Computed values

| crystal | symmetry | method | result |
|---|---|---|---|
| Fr3AuSi4 | Pmmn | DFT (r2SCAN) | average atomic basin volume of francium from Bader analysis 46.1 Å³; average atomic basin volume of gold from Bader analysis 31.2 Å³; average atomic basin volume of silicon from Bader analysis 31.5 Å³ |
| Zr-Co-Pt compound ZrCoPt2 | P4/mmm, No. 123 | DFT (r2SCAN) | average atomic basin volume of zirconium from Bader analysis 11.6 Å³; average atomic basin volume of cobalt from Bader analysis 12.0 Å³; average atomic basin volume of platinum from Bader analysis 18.9 Å³ |
| cobalt iron americium oxide (CoFeAm2O6) | P21/c, No. 14 | r2SCAN+U | average atomic basin volume of cobalt from Bader analysis 7.1 Å³; average atomic basin volume of iron from Bader analysis 7.2 Å³; average atomic basin volume of americium from Bader analysis 16.4 Å³; average atomic basin volume of oxygen from Bader analysis 10.9 Å³ |
| Cu-Zn-Al compound Cu8Zn2Al | Immm, No. 71 | DFT (r2SCAN) | average atomic basin volume of copper from Bader analysis 13.2 Å³; average atomic basin volume of zinc from Bader analysis 13.7 Å³; average atomic basin volume of aluminum from Bader analysis 6.5 Å³ |
| PtS2Cl6 | P-1 | r2SCAN+rVV10 | average atomic basin volume of platinum from Bader analysis 20.8 Å³; average atomic basin volume of sulfur from Bader analysis 18.0 Å³; average atomic basin volume of chlorine from Bader analysis 27.5 Å³ |
| Nb-Zn compound NbZn5 | Cmmm, No. 65 | DFT (r2SCAN) | average atomic basin volume of niobium from Bader analysis 15.8 Å³; average atomic basin volume of zinc from Bader analysis 14.4 Å³ |
| CsLaZnTe3 | Cmcm | r2SCAN+rVV10 | average atomic basin volume of cesium from Bader analysis 39.9 Å³; average atomic basin volume of lanthanum from Bader analysis 23.1 Å³; average atomic basin volume of zinc from Bader analysis 17.3 Å³; average atomic basin volume of tellurium from Bader analysis 49.6 Å³ |
| Ti4CrTc5 | P4/mmm | DFT (r2SCAN) | average atomic basin volume of titanium from Bader analysis 9.4 Å³; average atomic basin volume of chromium from Bader analysis 10.6 Å³; average atomic basin volume of technetium from Bader analysis 19.1 Å³ |
| lithium neptunium sulfide (Li3NpS4) | P2/c, No. 13 | DFT (r2SCAN) | average atomic basin volume of lithium from Bader analysis 3.8 Å³; average atomic basin volume of neptunium from Bader analysis 17.7 Å³; average atomic basin volume of sulfur from Bader analysis 30.5 Å³ |
| Pd7GeAs2 | I4/mmm, No. 139 | DFT (r2SCAN) | average atomic basin volume of palladium from Bader analysis 16.5 Å³; average atomic basin volume of germanium from Bader analysis 14.1 Å³; average atomic basin volume of arsenic from Bader analysis 15.1 Å³ |
| strontium cobalt oxide (Sr4CoO6) | R-3c, No. 167 | r2SCAN+U | average atomic basin volume of strontium from Bader analysis 16.4 Å³; average atomic basin volume of cobalt from Bader analysis 7.1 Å³; average atomic basin volume of oxygen from Bader analysis 14.0 Å³ |
| Ba-Rh-Sn compound Ba3Rh2Sn4 | C2/m, No. 12 | DFT (r2SCAN) | average atomic basin volume of barium from Bader analysis 29.1 Å³; average atomic basin volume of rhodium from Bader analysis 24.6 Å³; average atomic basin volume of tin from Bader analysis 33.6 Å³ |
| potassium sodium cadmium bromide (KNaCd2Br6) | R3, No. 146 | r2SCAN+rVV10 | average atomic basin volume of potassium from Bader analysis 21.9 Å³; average atomic basin volume of sodium from Bader analysis 10.3 Å³; average atomic basin volume of cadmium from Bader analysis 17.1 Å³; average atomic basin volume of bromine from Bader analysis 38.5 Å³ |
| Rh-Zn-In compound Rh4Zn3In | R-3m, No. 166 | DFT (r2SCAN) | average atomic basin volume of rhodium from Bader analysis 16.7 Å³; average atomic basin volume of zinc from Bader analysis 10.8 Å³; average atomic basin volume of indium from Bader analysis 13.7 Å³ |
| ZrK2Ge2O6 | C2/m, No. 12 | DFT (r2SCAN) | average atomic basin volume of potassium from Bader analysis 18.6 Å³; average atomic basin volume of zirconium from Bader analysis 10.1 Å³; average atomic basin volume of germanium from Bader analysis 11.3 Å³; average atomic basin volume of oxygen from Bader analysis 16.1 Å³ |
| calcium tin nitride (Ca4Sn2N) | I41/amd, No. 141 | DFT (r2SCAN) | average atomic basin volume of calcium from Bader analysis 14.9 Å³; average atomic basin volume of tin from Bader analysis 46.2 Å³; average atomic basin volume of nitrogen from Bader analysis 19.9 Å³ |
| lanthanum gallium silicide (La3GaSi3) | Imm2, No. 44 | DFT (r2SCAN) | average atomic basin volume of lanthanum from Bader analysis 25.0 Å³; average atomic basin volume of gallium from Bader analysis 21.0 Å³; average atomic basin volume of silicon from Bader analysis 25.3 Å³ |
| Ti-Ta compound Ti2Ta | P-1, No. 2 | DFT (r2SCAN) | average atomic basin volume of titanium from Bader analysis 15.2 Å³; average atomic basin volume of tantalum from Bader analysis 22.5 Å³ |
| silver gold fluoride (Ag7AuF12) | Immm, No. 71 | DFT (r2SCAN) | average atomic basin volume of silver from Bader analysis 18.9 Å³; average atomic basin volume of gold from Bader analysis 17.6 Å³; average atomic basin volume of fluorine from Bader analysis 13.2 Å³ |
| LaRh2AsP | P4/nmm | DFT (r2SCAN) | average atomic basin volume of lanthanum from Bader analysis 20.1 Å³; average atomic basin volume of rhodium from Bader analysis 17.6 Å³; average atomic basin volume of arsenic from Bader analysis 18.5 Å³; average atomic basin volume of phosphorus from Bader analysis 15.3 Å³ |
| Y12Ge5S28 | P1, No. 1 | DFT (r2SCAN) | average atomic basin volume of yttrium from Bader analysis 14.6 Å³; average atomic basin volume of germanium from Bader analysis 11.6 Å³; average atomic basin volume of sulfur from Bader analysis 26.3 Å³ |
| BaOHAt | Pnma, No. 62 | r2SCAN+rVV10 | average atomic basin volume of barium from Bader analysis 27.3 Å³; average atomic basin volume of oxygen from Bader analysis 18.0 Å³; average atomic basin volume of hydrogen from Bader analysis 3.6 Å³; average atomic basin volume of astatine from Bader analysis 54.8 Å³ |
| Y2NiPdO6 | C2/m | r2SCAN+U | average atomic basin volume of yttrium from Bader analysis 12.7 Å³; average atomic basin volume of nickel from Bader analysis 8.2 Å³; average atomic basin volume of palladium from Bader analysis 10.7 Å³; average atomic basin volume of oxygen from Bader analysis 11.7 Å³ |
| copper tin tungsten sulfide (Cu6SnWS8) | P-4m2, No. 115 | DFT (r2SCAN) | average atomic basin volume of copper from Bader analysis 13.4 Å³; average atomic basin volume of tin from Bader analysis 18.1 Å³; average atomic basin volume of tungsten from Bader analysis 15.8 Å³; average atomic basin volume of sulfur from Bader analysis 23.2 Å³ |